First-principles data

Compound & Space group & Case & Functional & Remark & Result \\
\hline
Zr3Ti2CSb3 & P63/mcm & - & DFT-r2SCAN & - & magnetic moment per atom 0.00 μB/atom \\
Li$_4$In & R$\bar{3}$m & - & the RPA on formation and cohesion (on PBEsol's orbitals) & from fcc In & ACFDT-RPA formation energy -0.21 eV atom⁻¹ \\
LaAcAg$_2$As$_4$ & Cm & - & r2SCAN+rVV10 & - & heat of formation -0.94 eV atom⁻¹ \\
Ag3Ti2F14 & P1 & - & r2SCAN+U & - & theoretical lowest direct bandgap 0.71 eV \\
BiPtTeCl & Pca21 & - & DFT-HSE06 & - & theoretical E$_{gap}$ 0.80 eV \\
Li$_2$Ti$_2$WOF$_{14}$ & C2 & - & r2SCAN+rVV10 & - & G 27 GPa; Young modulus 59 GPa \\
Sr2(BN2)(N3) & R-3m & compare: mixture & BEEF-vdW & - & energy of formation ΔE$_f$ at the BEEF-vdW level -0.724 eV atom⁻¹; BEEF-vdW ensemble standard deviation of the formation energy 0.167 eV atom⁻¹; ensemble uncertainty of the reaction energy for formation from the competing phases 76 meV per atom; share of ensemble functionals that energetically favor it over the mixture of competing phases 70 % \\
Ni$_2$ZnAl$_2$ & P$\bar{3}$m1 & - & DFT-r2SCAN & - & V/N 13.5 Å3/atom \\
Lu$_2$SnTe$_4$ & P6$_3$/mmc & - & r2SCAN+rVV10 & - & V/N 32.8 Å3/atom \\
LiCo(CO3)2 & P-31c & - & PBEsol, quasi-harmonic to first order & - & α$_L$ (directional mean, 300 K, PBEsol) 17.9 ppm/K; Grüneisen γ (PBEsol, 300 K) 1.41; axial thermal expansivity α$_a$ at T = 300 K using the PBEsol functional 9.9 ppm/K; α$_b$ (300 K, PBEsol) 9.9 ppm/K; PBEsol linear thermal expansion coefficient along the c axis at 300 K 33.9 ppm/K \\
LaMnN2 & Pmmn & - & DFT-r2SCAN & - & G 93.3 GPa; Young modulus 235 GPa \\
Cu2WS4 & I-42m & - & DFT-PBE & - & crystal density 4.09 g/cm3; formation energy with respect to competing phases 0 meV per atom; cohesion energy 4.43 eV atom⁻¹ \\